r2SCAN+rVV10 predicts that wurtzite GaN alloyed with Mg and Hf at 8.33% and 8.33% of the cation sites, respectively ((0001) thin film, in-plane biaxial strain -2%, one Ga40Mg4Hf4N48 quasirandom supercell, homogeneous ferroelectric switching along the path through the planar h-BN-like configuration) (remark: this method missed its lab check; real films switch at far lower fields) has an intrinsic coercive field from the path's steepest slope (forward) of 43.4 MV/cm and an intrinsic coercive field from the path's steepest slope (backward) of 42.7 MV/cm.

PBEsol on HSE06 geometries predicts that hydrogen at an interstitial site in InP (charge 0, spin 1/2, about C3v symmetry, nucleus: In with 4 P at 2.54 to 2.57 Å and 1 H at 2.77 Å, 4.22 Å from the atom with the most spin, mean of 3 alike) (remark: this charge is never the stable one) has a net spin on the atom (in its Voronoi cell) of 0.015 electrons.

optB86b-vdW on r2SCAN geometries gives vacancy-assisted zinc migration in Ta2AlC [P63/mmc] (substituting for Al, as a complex with a vacant Al site) (remark: the same calculation in r2SCAN missed its lab check) an activation energy of diffusion at a fixed vacancy concentration of 0.71 eV.

LAK with a full core hole on r2SCAN geometries predicts that an O atom (neighbours Ga at 1.83 Å (which has 5 O), Ga at 1.88 Å (5 O), Zn at 1.91 Å (4 O)) in non-crystalline Ga-Zn oxide of metal composition Ga:Zn = 2:1 (melt-quench model no. 7, without defects, 1 eV smearing, energy calibration from the experimental ZnO peak position) (remark: such values missed their lab check; a learned potential made the glass) has an onset of the O K-edge absorption (where the cross-section reaches 0.25 Mb) of 532.65 eV, a centroid of the O K-edge absorption (over 528 to 548 eV) of 539.16 eV, a peak energy of the O K-edge absorption (1st of 2 peaks) of 534.9 eV and a peak energy of the O K-edge absorption (2nd of 2 peaks) of 545.9 eV.

ωB97M-V//ωB97X-D3(BJ) predicts that the gas-phase reaction MoOF4 + (CH3)3CNH2 → MoO((CH3)3CNH)F3 + HF has a Eckart tunneling factor at the highest transition state (100 °C) of 1, a Eckart tunneling factor at the highest transition state (200 °C) of 1, a Eckart tunneling factor at the highest transition state (300 °C) of 1 and a Eckart tunneling factor at the highest transition state (400 °C) of 1.

LDA gives monoclinic (P21/c) Hf0.5Zr0.5O2 with Sr on 3.12% of the cation sites, compensating vacancies on 1.56% of the O sites and uncompensated vacancies on 1.56% of the O sites (stress-free, one quasi-random Zr16Hf15SrO62 cell) (remark: not checked against measurements) a shortest edge of the pseudocubic cell of 5.069 Å, a middle edge of the pseudocubic cell of 5.173 Å and a longest edge of the pseudocubic cell of 5.225 Å.

rev-vdW-DF2//r2SCAN+rVV10 predicts that the reaction N-H* + Sn(iPr)(NMe2)3 → N-Sn(iPr)(NMe2)2* + HNMe2 (first ligand exchange) on β-Si3N4(0001) with 6.0 NH2 and 6.0 NH per nm² (1.50 nm² cell) (remark: r2SCAN+rVV10 missed its lab check on barriers; includes a rearrangement after desorption) has an overall barrier (largest rise from any state to a later one, desorption included) of 1.08 eV.

r2SCAN+rVV10 gives an isolated Ru adatom at the A-type step (square microfacet) of Ru(0001), with every third edge site occupied by W (remark: this method missed its lab check on barriers; the slab's magnetism may be an artefact; the added element's arrangement is assumed) a hopping barrier on the upper terrace of 0.514 eV, a hopping barrier along the step's foot of 1.140 eV, a barrier for descending the step by a hop, from its upper edge of 0.940 eV, a Ehrlich-Schwoebel barrier by a hop (descent saddle less terrace saddle) of 0.225 eV, a barrier for descending the step by exchange, from its upper edge of 0.572 eV and a Ehrlich-Schwoebel barrier by exchange (descent saddle less terrace saddle) of -0.143 eV.

PBEsol gives Al3Sc [Pm-3m] (L12 structure, under a constant hydrostatic tension of 2 GPa, in tension along [111], other stresses relaxed, stress and strain counted from the hydrostatic state) a true tensile stress (at 30% tensile strain) of 13.8 GPa and a true tensile stress (at 32.5% tensile strain) of 13.6 GPa.

r2SCAN+rVV10 predicts that the etch reaction BaF2(s) + H(Me2amd)(g) → BaF(Me2amd)(g) + HF(g) (Me2amd = N,N'-dimethylacetamidinate) of bulk solid phase of BaF2 [Fm-3m] has an overall reaction energy per atom removed of 4.68 eV.

TASK gives a Ge dangling bond (backed by two Ge and one Si) with added OH near the interface of SiO2 on relaxed Si0.25Ge0.75(001) (0.5 Å into the Si0.25Ge0.75 from interface 2) (remark: one site in one model; shallow levels aren't counted; a lower structure may be missing) a stable charge across the gap of Si0.25Ge0.75 of 0.00 e.

optB86b-vdW on r2SCAN geometries predicts that a substitutional tin impurity at the titanium site in TiTaN2 [I41/amd] (alloy with ordered site occupancies) (remark: not checked against measurements) has a solution energy (against bulk Sn and bulk Ti) of 6.81 eV.

r2SCAN predicts that an O atom (bonded to 2 Ga and 1 Zn; 3.16 Å from the defect) at interstitial H (charge -1; as H on metal; nearest metals Ga at 1.7 Å, Zn at 1.7 Å, Ga at 3.0 Å, Ga at 3.1 Å and Ga at 3.2 Å) in amorphous Ga-Zn oxide (Ga:Zn = 5:1) (remark: not checked against measurements; a learned potential made the glass; usually not the lowest form at this charge; includes a lasting rearrangement of the glass; without the cell's charged background, about 0.2 eV higher per unit of positive charge; with the core hole its sign may differ) has an initial-state O 1s binding-energy shift (relative to its element's mean in the defect-free film) of -0.10 eV and an initial-state O 1s binding-energy shift (relative to the same atom without the defect) of -0.19 eV.

a mean-field microkinetic model on optB88-vdW//rev-vdW-DF2 (worse than guessing on published processes) gives thermal ALD of Ni2Al3 on Al-terminated Ni2Al3(10-11) from Ni(iPr-dad)2, then Al(C2H5)3 (doses: 10 Pa for 2 s then 100 Pa for 10 s, with 5 s purges, iPr-dad: 1,4-diisopropyl-1,4-diazabutadiene) (remark: this model missed its lab check; the precursor already loosens a ligand as it lands; the model has no sink for the precursor's carbon, so any that stays limits growth; the cycles deposit an excess of the co-reactant's metal, with solid AlN favoured; the co-reactant alone keeps depositing its own metal) a net Al growth per cycle (300 °C) of 150 atoms/nm², a net Ni growth per cycle (300 °C) of 0.00 atoms/nm², a net Al growth per cycle (400 °C) of 3900 atoms/nm² and a net Ni growth per cycle (400 °C) of 0.00 atoms/nm².

HISS gives a substitutional palladium impurity at the titanium site in rutile TiO2 (net spin moment: 0 μB for charge 0, 1 μB for charge -1) (remark: depends on the cell's size; such values missed their lab check) a vertical emission energy if radiative (electron capture at charge 0) of 0.82 eV and a vertical photoionization energy (electron release from charge -1) of 3.10 eV.

r2SCAN predicts that Ir_i in amorphous Nb2O5 (q = +3, ensemble mean over amorphous models, lowest-energy site in each) (remark: this method missed its lab check; a learned potential made the glass) has a distance from Ir to its nearest atom of 1.99 Å.

rev-vdW-DF2 predicts that the band of the antisymmetric Si-O stretch of O bonded to two Si and Y (one mode per cell) at the reacting site after the step Y-O-H* + HfCl4 → Y-O-HfCl3* + HCl (earlier: YCp3 binds at O-H and loses Cp as CpH, then H2O replaces the grafted group's Cp with OH, releasing CpH (twice)) on α-cristobalite SiO2(101) surface with 4.9 single silanol groups per nm² (in-plane cell area of 1.6 nm²) (remark: not checked against measurements; one OH had gained or lost an atom beforehand, which the equation doesn't show; the product may have lower forms) has an infrared intensity (per cell, field normal to the surface) of 0.3 km/mol.

ωB97X-D3(BJ) predicts that the reactant complex of the gas-phase protolysis NbH3Cp2 + HCl → NbH3CpCl + CpH (spin multiplicity 1) has an entropy at 298 K and 1 bar relative to the separated reactants of -128.3 J/(mol K) and a total Hirshfeld charge on the first reactant's atoms of 0.07 e.

HSE06 gives a substitutional magnesium impurity at the boron site in cubic BN (charge +1, spin 1, about C3v symmetry, nucleus: B with 4 N at 1.55 to 1.57 Å, 2.76 Å from the atom with the most spin, mean of 6 alike) (remark: probably depends on the cell's size; in a test radical the isotropic part was over 25% off the all-electron value) a principal ¹¹B hyperfine value (smallest in size) of -1.61 MHz, a principal ¹¹B hyperfine value (middle in size) of -2.19 MHz, a principal ¹¹B hyperfine value (largest in size) of -2.40 MHz and a core-polarization part of the isotropic ¹¹B hyperfine coupling of 0.18 MHz.

r2SCAN on PBEsol geometries predicts that a-Co50Ta50 (melt-quenched, collinear ferromagnetic initialisation) (remark: this functional tends to overestimate metals' moments; a learned potential made the glass) has a density of states at the Fermi level of 0.83 states/(eV atom).

a collision-limit estimate on CCSD(T)//PBE0-D3(BJ) predicts that the gas-phase reaction Co(MeCp)(C4H6) → Co(MeCp) + butadiene (C4H6: butadiene) (remark: not checked against measurements; a large T1 diagnostic; the program warned about an electronic state) has a log10 of an upper bound on the high-pressure rate constant in s⁻¹ (200 °C) of -14.1, a log10 of an upper bound on the high-pressure rate constant in s⁻¹ (300 °C) of -8.0 and a log10 of an upper bound on the high-pressure rate constant in s⁻¹ (400 °C) of -3.8.

r2SCAN with HSE06 band edges predicts that a substitutional lanthanum impurity at the gallium site in ordered Ga0.75Al0.25P [P-43m] (ordered phase of the alloy, optimal growth conditions for incorporation, chemical potentials of -2.62 eV (La) and -0.05 eV (Ga) relative to their elemental references) (remark: not converged with the cell's size; the defect may not keep this charge in a larger cell; not checked against measurements) has a formation energy with Fermi level at valence band top (charge +2) of 3.65 eV and a formation energy with Fermi level at valence band top (charge -1) of 5.51 eV.

transition-state theory on r2SCAN+rVV10 predicts that the reaction Si-O + H2S → Si-SH + H-O of one molecule with one Si-O bond in SiO2 glass with six Si atoms per OH group (represented by Si36O75H6) (for one representative 1.61 Å Si–O bond, attacked Si coordinated by 4 O, leaving O by 2 Si, Si–O–Si angle 150°) (remark: not checked against measurements; the glass is a bond-switching model; no tunnelling or back reaction) has a log10 of the prefactor in s⁻¹ (including the zero-point term, 25 °C) of 10.1, a log10 of the rate constant in s⁻¹ (once the molecule is beside the bond, 400 °C) of -9.3, a log10 of the rate per bond in s⁻¹ (in equilibrium with the gas at 1 bar, 400 °C) of -12.6, a log10 of the prefactor in s⁻¹ (including the zero-point term, 400 °C) of 10.5, a log10 of the rate constant in s⁻¹ (once the molecule is beside the bond, 900 °C) of -0.8 and a log10 of the rate per bond in s⁻¹ (in equilibrium with the gas at 1 bar, 900 °C) of -5.1.

r2SCAN with a full core hole gives an O atom (neighbours Ga at 1.88 Å (which has 4 O), Ga at 1.88 Å (5 O), In at 2.07 Å (5 O); 3.93 Å from the defect) at an O vacancy (charge 0; the missing O was bonded to 2 In, 1 Ga and 1 Zn; nearest metals Zn at 1.5 Å, In at 1.9 Å, Ga at 2.1 Å, In at 3.0 Å and Ga at 3.6 Å) in amorphous InGaZnO4 (cooled at 3 K/ps) (remark: such values missed their lab check; a learned potential made the glass; includes a lasting rearrangement of the glass) a shift of the onset of the O K-edge absorption (relative to the same atom without the defect) of 0.23 eV and a shift of the centroid of the O K-edge absorption (relative to the same atom without the defect) of -0.02 eV.